Computed values

Calculations on the reaction [C2H4S2]H* + HfCl4 → [C2H4S2]HfCl3* + HCl at a full inhibitor layer of 1,2-ethanedithiol (bound by ethanedithiol + OH* → C2H5S2* + H2O; 3.3 per nm²), less one molecule per cell, on amorphous HfO2 surface bearing 6.7 OH groups per nm² (cell footprint 1.19 nm²) with rev-vdW-DF2//r2SCAN+rVV10 (remark: not checked against measurements; one patch of a glass that a learned potential made) yield an energy of the transition state with respect to the separated reactants of -0.06 eV, a transition-state energy relative to the adsorbed state of 1.01 eV, an energy of the adsorbed products relative to the separated reactants of -0.58 eV and a reaction energy from the separated reactants to the separated products of -0.01 eV.

Calculations on the reaction C8H20NSi* → CH2* + C7H18NSi* at a full inhibitor layer of (tert-butyl)(dimethylamino)dimethylsilane (bound by SiMe2(tBu)(NMe2) → SiC8H20N* + ½ H2; 1.9 per nm²) on Ru (0001), bare (cell footprint 1.57 nm²) with transition-state theory on optB88-vdW//r2SCAN+rVV10 (remark: r2SCAN+rVV10 missed its lab check on layers' densities and losses; faster ways of decomposing weren't searched; other bonds change too; the product can fall back, so it assumes a further step that takes 1 s; the products may lie far above their lowest places; with estimated vibrations) yield a log10(r_net / s⁻¹) per site at 150 °C, competing reactions neglected of -4.1, a log10(r_net / s⁻¹) per site at 250 °C, competing reactions neglected of -3.4, a log10(r_net / s⁻¹) per site at 350 °C, competing reactions neglected of -2.9 and a log10(r_net / s⁻¹) per site at 450 °C, competing reactions neglected of -2.6.

With optB88-vdW//r2SCAN+rVV10, we obtain for the reaction Mo(cht)(CO)3 → C10H7MoO3* + H* (by C-H scission, on the surface's metal atoms; Mo(cht)(CO)3 = tricarbonyl(cycloheptatriene)molybdenum) at a full inhibitor layer of aniline (bound by aniline → C6H6N* + ½ H2; 4.5 per nm²) on clean (100)-oriented TiN surface (cell footprint 1.78 nm²) (remark: not checked against measurements; from a constrained structure, not a true saddle; other bonds change too) an energy of the transition state with respect to the separated reactants of 4.09 eV, a transition-state energy relative to the adsorbed state of 4.73 eV and a shift of the transition-state energy by the inhibitor, inhibited less uninhibited surface, each at its best site of 4.54 eV.

Calculations on the reaction O-H* + GaMe3 → O-GaMe2* + CH4 (GaMe3 = trimethylgallium) at a full inhibitor layer of (dimethylamino)trimethylsilane (bound by SiMe3(NMe2) + H* → SiC3H9* + C2H7N; 2.8 per nm²) on amorphous SiO2 surface bearing 4.1 OH groups per nm² (cell footprint 1.45 nm²) with r2SCAN+rVV10 (remark: one patch of a glass that a learned potential made; the slab has a lower form) yield a d(H–C) of the reacting pair at the TS of 1.36 Å, a d(Ga–O) of the reacting pair at the TS of 2.22 Å, a d(O–H) of the reacting pair at the TS of 1.25 Å and a d(Ga–C) of the reacting pair at the TS of 2.16 Å.

With r2SCAN+rVV10, we obtain for the reaction Hf(OiPr)4 → C12H27HfO4* + H* (by C-H scission; Hf(OiPr)4 = tetraisopropoxohafnium) at a full inhibitor layer of butanethiol (bound by BuSH → C4H9S* + ½ H2; 6.1 per nm²) on W (110), bare (cell footprint 1.48 nm²) (remark: not checked against measurements; from a constrained structure, not a true saddle; the inhibitors move aside, over an unknown barrier) an energy of the transition state with respect to the separated reactants of 3.71 eV, a transition-state energy relative to the adsorbed state of 4.43 eV and a shift of the transition-state energy by the inhibitor, inhibited less uninhibited surface, each at its best site of 7.07 eV.

Calculations on the reaction Ru(EtCp)2 → C14H17Ru* + H* (by C-H scission; Ru(EtCp)2 = bis(ethylcyclopentadienyl)ruthenium) at a full inhibitor layer of 1,2-ethanedithiol (bound by ethanedithiol → C2H5S2* + ½ H2; 6.1 per nm²), less one molecule per cell, on Cu (111), bare (in-plane cell area 1.48 nm², pressure of the gas 10 Pa) with transition-state theory on optB88-vdW//r2SCAN+rVV10 (remark: not checked against measurements; assumes that the H is carried off; the inhibitors move aside, over an unknown barrier; the reference layer relaxed to a lower form; with estimated vibrations) yield a log10(r_net / s⁻¹) per site at 150 °C, competing reactions neglected of -9.5, a log10(r_net / s⁻¹) per site at 250 °C, competing reactions neglected of -7.8 and a log10(r_net / s⁻¹) per site at 350 °C, competing reactions neglected of -6.6.

Calculations on the reaction O-H* + Ru(EtCp)(dmpd) → O-Ru(EtCp)* + Hdmpd (Ru(EtCp)(dmpd) = (2,4-dimethylpentadienyl)(ethylcyclopentadienyl)ruthenium) on amorphous MoO3 surface bearing 4.1 OH groups per square nanometer, a model of the native oxide on Mo metal (in-plane cell area 1.46 nm², pressure of the gas 10 Pa) with transition-state theory on r2SCAN+rVV10 (remark: this method missed its lab check on sticking probabilities; an electron probably moves on adsorption; an upper limit; from a constrained structure, not a true saddle; its electronic state is in doubt; one patch of a glass that a learned potential made; the adsorbed molecule is an ion; with estimated vibrations) yield a log10(r_net / s⁻¹) per site at 150 °C, competing reactions neglected of -1.9, a log10(r_net / s⁻¹) per site at 250 °C, competing reactions neglected of 0.7, a log10(r_net / s⁻¹) per site at 350 °C, competing reactions neglected of 1.9 and a log10(r_net / s⁻¹) per site at 450 °C, competing reactions neglected of 1.5.